compound  space group  functional  remark  result
P21/c As2Se3(010) on F-43m GaSb(110)  -  r²SCAN+rVV10 with HSE06 band edges  -  VBO (As2Se3 relative to GaSb) -1.12 eV; CBO (As2Se3 relative to GaSb) 0.233 eV
CaCd2P2(10-11) on top of BaSnO3(100)  -  r²SCAN+rVV10  -  work of separation (WoS) 1.63 J m⁻²; minimum interfacial distance 2.39 angstrom; interface dipole barrier 0.309 eV
Tl(0001) on SnO2(110) (rutile structure)  -  r²SCAN+rVV10  -  interfacial spacing d 1.90 angstrom
wurtzite-derived Mg2SbN3 (001)  Cmc2_1, No. 36  r2SCAN  may be polar  surface energy 1.68 J m⁻²
I4/mmm VNi3(001) on P213 RuSi(100)  -  r²SCAN+rVV10 with HSE06 band edges  this method failed a lab check: a barrier's change between two metals on one substrate  n-type barrier height 0.434 eV; p-type barrier height 0.262 eV
Na2Se(111) on top of hexagonal MoTe2(0001), lattice match 2  -  r²SCAN+rVV10  -  work of separation (WoS) 0.257 J m⁻²; minimum interfacial distance 3.20 angstrom; interface dipole barrier -0.543 eV
I41/amd YSi2(103) on Cmm2 V2MoO8(100)  -  r²SCAN+rVV10  -  minimum interfacial distance 1.64 angstrom; interface dipole barrier -2.01 eV
La4O4Se3(010) covered by CaSe(100), lattice match 2  -  r²SCAN+rVV10 with HSE06 band edges  -  VBO (CaSe relative to La4O4Se3) 0.0881 eV; CBO (CaSe relative to La4O4Se3) 0.706 eV
PdGa(100) on top of ferroelectric orthorhombic ZrO2(110), lattice match 2  -  r²SCAN+rVV10  this method failed a lab check: work of separation  work of separation (WoS) 1.33 J m⁻²
vertical BN/WSi2N4 heterostructure of monolayers  -  HSE06 with r²SCAN's spin-orbit shift  -  calculated Eg(WSi2N4) 2.73 eV; calculated Eg(BN) 5.65 eV
ZnIn2Se4(100) covered by KMgH3(100)  -  r²SCAN+rVV10 with HSE06 band edges  -  VBO (KMgH3 relative to ZnIn2Se4) 0.0586 eV; CBO (KMgH3 relative to ZnIn2Se4) 1.86 eV
BaZnOS(010) on top of BaSnO3(100), lattice match 3  -  r²SCAN+rVV10  -  work of separation (WoS) 0.703 J m⁻²; minimum interfacial distance 2.61 angstrom; interface dipole barrier 0.413 eV